First-principles data

With DFT (LDA), we obtain for a sheet of NbAsSe5 an electronic DOS in a window of about ±0.4 eV centered on the Fermi energy of 0.354 states/eV per atom.
With DFT-PBEsol, we obtain for Fe substituting for Ti in TiRh3 (space group Pm-3m) (1 in 8) an electronic DOS in a window of about ±0.4 eV centered on the Fermi energy of 0.895 states/eV per atom, a spin polarisation in the vicinity of the Fermi level of 5.06 %, a total spin moment m$_{s}$ of the cell of 2.421 μ_B and a highest spin moment of any atom of 2.811 μ_B.